An H on metal at an O vacancy holding one H (charge -1; with two electrons trapped on metals) in InGaZnO4 in a low-density amorphous state at 4.75 g/cm³ was studied in HSE06 on r2SCAN geometries (remark: such values missed their lab check, which had only other elements; a learned potential made the glass; some sites may ionize in a larger cell; some sites aren't minima in HSE06; some sites include a lasting rearrangement of the glass; most sites are probably less stable than at charge +1), where its size of the quadrupole coupling C_Q of ²H (mean over 24 sites) equals 0.072 MHz, its size of the quadrupole coupling C_Q of ²H (lowest of 24 sites) equals 0.047 MHz, its size of the quadrupole coupling C_Q of ²H (highest of 24 sites) equals 0.101 MHz, its scatter (1σ) of the size of the quadrupole coupling C_Q of ²H (over 24 sites) equals 0.013 MHz, its size of the quadrupole coupling C_Q of ²H (mean over the 5 sites where it's bonded to 1 Ga) equals 0.075 MHz and its size of the quadrupole coupling C_Q of ²H (mean over the 6 sites where it's bonded to 1 Ga and 1 Zn) equals 0.078 MHz.
Within r2SCAN, a hydroxyl's H at interstitial H (charge -1; with two electrons trapped on metals) in non-crystalline In–Ga–Zn oxide with [In]:[Ga]:[Zn] = 4:2:3 (remark: such values missed their lab check, which had only other elements; a learned potential made the glass; most sites may ionize in a larger cell; some sites include a lasting rearrangement of the glass; most sites are probably less stable than at charge +1) is found to have a size of the quadrupole coupling C_Q of ²H (mean over the 5 sites where its O is bonded to 2 In and 1 Zn) of 0.235 MHz, a size of the quadrupole coupling C_Q of ²H (mean over the 3 sites where its O is bonded to 3 In) of 0.224 MHz and a size of the quadrupole coupling C_Q of ²H (mean over the 4 sites where its O is bonded to 1 In and 2 Zn) of 0.253 MHz.
An H on metal at an O vacancy holding two H (charge +2) in amorphous In-Zn oxide (In:Zn = 1:3) was studied in LAK on r2SCAN geometries (remark: such values missed their lab check, which had only other elements; a learned potential made the glass), where its size of the quadrupole coupling C_Q of ²H (mean over 4 sites) equals 0.047 MHz, its size of the quadrupole coupling C_Q of ²H (lowest of 4 sites) equals 0.038 MHz, its size of the quadrupole coupling C_Q of ²H (highest of 4 sites) equals 0.053 MHz and its scatter (1σ) of the size of the quadrupole coupling C_Q of ²H (over 4 sites) equals 0.007 MHz.
An H on metal at an O vacancy holding one H (charge +1) in amorphous Ga-Zn-O with Ga:Zn = 5:1 was studied in r2SCAN (remark: such values missed their lab check, which had only other elements; a learned potential made the glass; some sites include a lasting rearrangement of the glass), where its size of the quadrupole coupling C_Q of ²H (mean over 6 sites) equals 0.080 MHz, its size of the quadrupole coupling C_Q of ²H (lowest of 6 sites) equals 0.060 MHz, its size of the quadrupole coupling C_Q of ²H (highest of 6 sites) equals 0.106 MHz and its scatter (1σ) of the size of the quadrupole coupling C_Q of ²H (over 6 sites) equals 0.016 MHz.
Within LAK on r2SCAN geometries, an H on metal at an O vacancy holding one H (charge +1) in amorphous In-Ga-Zn oxide (In:Ga:Zn = 1:3:6) (remark: such values missed their lab check, which had only other elements; a learned potential made the glass; some sites include a lasting rearrangement of the glass) is found to have a size of the quadrupole coupling C_Q of ²H (mean over 12 sites) of 0.059 MHz, a size of the quadrupole coupling C_Q of ²H (lowest of 12 sites) of 0.027 MHz, a size of the quadrupole coupling C_Q of ²H (highest of 12 sites) of 0.093 MHz and a scatter (1σ) of the size of the quadrupole coupling C_Q of ²H (over 12 sites) of 0.020 MHz.
Within LAK on r2SCAN geometries, an H on metal at an O vacancy holding one H (charge -1; with two electrons trapped on metals) in amorphous In-Ga-Zn oxide (In:Ga:Zn = 10:1:1) (remark: such values missed their lab check, which had only other elements; a learned potential made the glass; most sites may ionize in a larger cell; some sites include a lasting rearrangement of the glass; most sites are probably less stable than at charge +1) is found to have a size of the quadrupole coupling C_Q of ²H (mean over 9 sites) of 0.054 MHz, a size of the quadrupole coupling C_Q of ²H (lowest of 9 sites) of 0.038 MHz, a size of the quadrupole coupling C_Q of ²H (highest of 9 sites) of 0.071 MHz and a scatter (1σ) of the size of the quadrupole coupling C_Q of ²H (over 9 sites) of 0.012 MHz.
Within HSE06 on r2SCAN geometries, a hydroxyl's H at interstitial H (charge +1) in amorphous In-Ga-O with In:Ga = 1:1 (remark: such values missed their lab check, which had only other elements; a learned potential made the glass; some sites include a lasting rearrangement of the glass) is found to have a size of the quadrupole coupling C_Q of ²H (mean over 16 sites) of 0.226 MHz, a size of the quadrupole coupling C_Q of ²H (lowest of 16 sites) of 0.122 MHz, a size of the quadrupole coupling C_Q of ²H (highest of 16 sites) of 0.291 MHz, a scatter (1σ) of the size of the quadrupole coupling C_Q of ²H (over 16 sites) of 0.047 MHz, a size of the quadrupole coupling C_Q of ²H (mean over the 3 sites where its O is bonded to 2 In) of 0.242 MHz and a size of the quadrupole coupling C_Q of ²H (mean over the 5 sites where its O is bonded to 2 In and 1 Ga) of 0.240 MHz.
An H on metal at an O vacancy holding one H (charge +1) in amorphous In-Ga-O with In:Ga = 1:5 was studied in HSE06 on r2SCAN geometries (remark: such values missed their lab check, which had only other elements; a learned potential made the glass; some sites include a lasting rearrangement of the glass), where its size of the quadrupole coupling C_Q of ²H (mean over 6 sites) equals 0.074 MHz, its size of the quadrupole coupling C_Q of ²H (lowest of 6 sites) equals 0.064 MHz, its size of the quadrupole coupling C_Q of ²H (highest of 6 sites) equals 0.084 MHz and its scatter (1σ) of the size of the quadrupole coupling C_Q of ²H (over 6 sites) equals 0.008 MHz.
A hydroxyl's H at interstitial H (charge +1) in non-crystalline In–Ga–Zn oxide with [In]:[Ga]:[Zn] = 5:1:6 was studied in r2SCAN (remark: such values missed their lab check, which had only other elements; a learned potential made the glass; some sites include a lasting rearrangement of the glass), where its size of the quadrupole coupling C_Q of ²H (mean over 16 sites) equals 0.248 MHz, its size of the quadrupole coupling C_Q of ²H (lowest of 16 sites) equals 0.161 MHz, its size of the quadrupole coupling C_Q of ²H (highest of 16 sites) equals 0.304 MHz, its scatter (1σ) of the size of the quadrupole coupling C_Q of ²H (over 16 sites) equals 0.045 MHz, its size of the quadrupole coupling C_Q of ²H (mean over the 8 sites where its O is bonded to 2 In and 1 Zn) equals 0.249 MHz and its size of the quadrupole coupling C_Q of ²H (mean over the 5 sites where its O is bonded to 1 In and 2 Zn) equals 0.240 MHz.
A hydroxyl's H at an O vacancy holding two H (charge +2) in non-crystalline In–Ga–Zn oxide with [In]:[Ga]:[Zn] = 1:2:1 was studied in HSE06 on r2SCAN geometries (remark: such values missed their lab check, which had only other elements; a learned potential made the glass; some sites include a lasting rearrangement of the glass), where its size of the quadrupole coupling C_Q of ²H (mean over 4 sites) equals 0.230 MHz, its size of the quadrupole coupling C_Q of ²H (lowest of 4 sites) equals 0.137 MHz, its size of the quadrupole coupling C_Q of ²H (highest of 4 sites) equals 0.307 MHz and its scatter (1σ) of the size of the quadrupole coupling C_Q of ²H (over 4 sites) equals 0.080 MHz.
A hydroxyl's H at interstitial H (charge +1) in amorphous In-Ga-Zn oxide (In:Ga:Zn = 1:1:4) was studied in HSE06 on r2SCAN geometries (remark: such values missed their lab check, which had only other elements; a learned potential made the glass; some sites include a lasting rearrangement of the glass), where its size of the quadrupole coupling C_Q of ²H (mean over the 3 sites where its O is bonded to 3 Zn) equals 0.220 MHz.
An H on metal at an O vacancy holding two H (charge 0) in non-crystalline In–Ga–Zn oxide with [In]:[Ga]:[Zn] = 2:1:3 was studied in r2SCAN (remark: such values missed their lab check, which had only other elements; a learned potential made the glass), where its size of the quadrupole coupling C_Q of ²H (mean over 4 sites) equals 0.069 MHz, its size of the quadrupole coupling C_Q of ²H (lowest of 4 sites) equals 0.033 MHz, its size of the quadrupole coupling C_Q of ²H (highest of 4 sites) equals 0.089 MHz and its scatter (1σ) of the size of the quadrupole coupling C_Q of ²H (over 4 sites) equals 0.025 MHz.
An H on metal at an O vacancy holding one H (charge +1) in non-crystalline In–Ga–Zn oxide with [In]:[Ga]:[Zn] = 3:1:1 was studied in LAK on r2SCAN geometries (remark: such values missed their lab check, which had only other elements; a learned potential made the glass; some sites include a lasting rearrangement of the glass), where its size of the quadrupole coupling C_Q of ²H (mean over the 3 sites where it's bonded to 1 In and 1 Zn) equals 0.046 MHz.
An H on metal at interstitial H (charge -1) in amorphous In-Ga-O with In:Ga = 1:2 was studied in r2SCAN (remark: such values missed their lab check, which had only other elements; a learned potential made the glass; some sites include a lasting rearrangement of the glass; most sites probably have a lower form), where its size of the quadrupole coupling C_Q of ²H (mean over 8 sites) equals 0.076 MHz, its size of the quadrupole coupling C_Q of ²H (lowest of 8 sites) equals 0.055 MHz, its size of the quadrupole coupling C_Q of ²H (highest of 8 sites) equals 0.089 MHz and its scatter (1σ) of the size of the quadrupole coupling C_Q of ²H (over 8 sites) equals 0.011 MHz.
Within LAK on r2SCAN geometries, an H on metal at an O vacancy holding two H (charge 0) in amorphous In-Ga-O with In:Ga = 3:1 (remark: such values missed their lab check, which had only other elements; a learned potential made the glass) is found to have a size of the quadrupole coupling C_Q of ²H (mean over 8 sites) of 0.072 MHz, a size of the quadrupole coupling C_Q of ²H (lowest of 8 sites) of 0.038 MHz, a size of the quadrupole coupling C_Q of ²H (highest of 8 sites) of 0.110 MHz and a scatter (1σ) of the size of the quadrupole coupling C_Q of ²H (over 8 sites) of 0.025 MHz.
Within r2SCAN, an H on metal at interstitial H (charge -1) in amorphous In-Ga-Zn oxide (In:Ga:Zn = 5:1:3) (remark: such values missed their lab check, which had only other elements; a learned potential made the glass; some sites include a lasting rearrangement of the glass; most sites probably have a lower form) is found to have a size of the quadrupole coupling C_Q of ²H (mean over 16 sites) of 0.052 MHz, a size of the quadrupole coupling C_Q of ²H (lowest of 16 sites) of 0.022 MHz, a size of the quadrupole coupling C_Q of ²H (highest of 16 sites) of 0.096 MHz, a scatter (1σ) of the size of the quadrupole coupling C_Q of ²H (over 16 sites) of 0.022 MHz, a size of the quadrupole coupling C_Q of ²H (mean over the 4 sites where it's bonded to 2 In) of 0.042 MHz and a size of the quadrupole coupling C_Q of ²H (mean over the 5 sites where it's bonded to 1 In and 1 Zn) of 0.060 MHz.
A hydroxyl's H at interstitial H (charge -1; with two electrons trapped on metals) in non-crystalline In–Ga–Zn oxide with [In]:[Ga]:[Zn] = 2:1:1 was studied in HSE06 on r2SCAN geometries (remark: such values missed their lab check, which had only other elements; a learned potential made the glass; most sites may ionize in a larger cell; some sites aren't minima in HSE06; most sites include a lasting rearrangement of the glass; most sites are probably less stable than at charge +1), where its size of the quadrupole coupling C_Q of ²H (mean over 27 sites) equals 0.235 MHz, its size of the quadrupole coupling C_Q of ²H (lowest of 27 sites) equals 0.095 MHz, its size of the quadrupole coupling C_Q of ²H (highest of 27 sites) equals 0.301 MHz, its scatter (1σ) of the size of the quadrupole coupling C_Q of ²H (over 27 sites) equals 0.053 MHz, its size of the quadrupole coupling C_Q of ²H (mean over the 5 sites where its O is bonded to 2 In and 1 Zn) equals 0.256 MHz and its size of the quadrupole coupling C_Q of ²H (mean over the 6 sites where its O is bonded to 3 In) equals 0.233 MHz.
Within LAK on r2SCAN geometries, an H on metal at interstitial H (charge -1) in non-crystalline In–Ga–Zn oxide with [In]:[Ga]:[Zn] = 2:1:2 (remark: such values missed their lab check, which had only other elements; a learned potential made the glass; some sites aren't minima in HSE06; some sites include a lasting rearrangement of the glass; most sites probably have a lower form) is found to have a size of the quadrupole coupling C_Q of ²H (mean over 16 sites) of 0.058 MHz, a size of the quadrupole coupling C_Q of ²H (lowest of 16 sites) of 0.037 MHz, a size of the quadrupole coupling C_Q of ²H (highest of 16 sites) of 0.080 MHz, a scatter (1σ) of the size of the quadrupole coupling C_Q of ²H (over 16 sites) of 0.015 MHz, a size of the quadrupole coupling C_Q of ²H (mean over the 3 sites where it's bonded to 2 In) of 0.050 MHz and a size of the quadrupole coupling C_Q of ²H (mean over the 5 sites where it's bonded to 1 In and 1 Zn) of 0.055 MHz.
An H on metal at interstitial H (charge -1) in non-crystalline In–Ga–Zn oxide with [In]:[Ga]:[Zn] = 2:2:1 was studied in HSE06 on r2SCAN geometries (remark: such values missed their lab check, which had only other elements; a learned potential made the glass; some sites aren't minima in HSE06; some sites include a lasting rearrangement of the glass; most sites probably have a lower form), where its size of the quadrupole coupling C_Q of ²H (mean over the 4 sites where it's bonded to 1 In) equals 0.058 MHz, its size of the quadrupole coupling C_Q of ²H (mean over the 8 sites where it's bonded to 2 In) equals 0.057 MHz, its size of the quadrupole coupling C_Q of ²H (mean over the 4 sites where it's bonded to 1 In and 1 Ga) equals 0.058 MHz and its size of the quadrupole coupling C_Q of ²H (mean over the 5 sites where it's bonded to 1 In and 1 Zn) equals 0.061 MHz.
A hydroxyl's H at interstitial H (charge -1; with two electrons trapped on metals) in amorphous In-Ga-O with In:Ga = 2:1 was studied in HSE06 on r2SCAN geometries (remark: such values missed their lab check, which had only other elements; a learned potential made the glass; some sites may ionize in a larger cell; some sites aren't minima in HSE06; some sites include a lasting rearrangement of the glass; most sites are probably less stable than at charge +1), where its size of the quadrupole coupling C_Q of ²H (mean over 8 sites) equals 0.217 MHz, its size of the quadrupole coupling C_Q of ²H (lowest of 8 sites) equals 0.157 MHz, its size of the quadrupole coupling C_Q of ²H (highest of 8 sites) equals 0.299 MHz and its scatter (1σ) of the size of the quadrupole coupling C_Q of ²H (over 8 sites) equals 0.056 MHz.
Within r2SCAN, an H on metal at an O vacancy holding one H (charge +1) in non-crystalline In–Ga–Zn oxide with [In]:[Ga]:[Zn] = 2:3:1 (remark: such values missed their lab check, which had only other elements; a learned potential made the glass; some sites include a lasting rearrangement of the glass) is found to have a size of the quadrupole coupling C_Q of ²H (mean over 6 sites) of 0.078 MHz, a size of the quadrupole coupling C_Q of ²H (lowest of 6 sites) of 0.062 MHz, a size of the quadrupole coupling C_Q of ²H (highest of 6 sites) of 0.100 MHz and a scatter (1σ) of the size of the quadrupole coupling C_Q of ²H (over 6 sites) of 0.016 MHz.
A hydroxyl's H at interstitial H (charge +1) in am-Ga2O3 was studied in LAK on r2SCAN geometries (remark: such values missed their lab check, which had only other elements; a learned potential made the glass; some sites include a lasting rearrangement of the glass), where its size of the quadrupole coupling C_Q of ²H (mean over 16 sites) equals 0.239 MHz, its size of the quadrupole coupling C_Q of ²H (lowest of 16 sites) equals 0.168 MHz, its size of the quadrupole coupling C_Q of ²H (highest of 16 sites) equals 0.293 MHz and its scatter (1σ) of the size of the quadrupole coupling C_Q of ²H (over 16 sites) equals 0.046 MHz.
Within HSE06 on r2SCAN geometries, a hydroxyl's H at interstitial H (charge -1; with two electrons trapped on metals) in am-In2O3 (remark: such values missed their lab check, which had only other elements; a learned potential made the glass; most sites may ionize in a larger cell; some sites aren't minima in HSE06; most sites include a lasting rearrangement of the glass; most sites are probably less stable than at charge +1) is found to have a size of the quadrupole coupling C_Q of ²H (mean over 16 sites) of 0.238 MHz, a size of the quadrupole coupling C_Q of ²H (lowest of 16 sites) of 0.184 MHz, a size of the quadrupole coupling C_Q of ²H (highest of 16 sites) of 0.294 MHz and a scatter (1σ) of the size of the quadrupole coupling C_Q of ²H (over 16 sites) of 0.034 MHz.
Within r2SCAN, an H on metal at an O vacancy holding two H (charge 0) in amorphous Ga-Zn oxide (Ga:Zn = 1:2) (remark: such values missed their lab check, which had only other elements; a learned potential made the glass; some sites include a lasting rearrangement of the glass) is found to have a size of the quadrupole coupling C_Q of ²H (mean over 4 sites) of 0.063 MHz, a size of the quadrupole coupling C_Q of ²H (lowest of 4 sites) of 0.042 MHz, a size of the quadrupole coupling C_Q of ²H (highest of 4 sites) of 0.100 MHz and a scatter (1σ) of the size of the quadrupole coupling C_Q of ²H (over 4 sites) of 0.025 MHz.